DFT results

cubic K2VBr6(111) surface (space group No. 225), 17.6 Å film / PET-OMat-S (machine-learned potential) / surface energy γ: 0.0 J m-2